Computed values

HSE06+D3 gives rock-salt CrN (Fm-3m) a calculated bandgap energy of 1.4 eV.
LC-ωPBE gives inverse spinel Fe2MgO4 (Imma, no. 74) (using the r2SCAN+U-optimized structure) a calculated bandgap energy of 8.0 eV.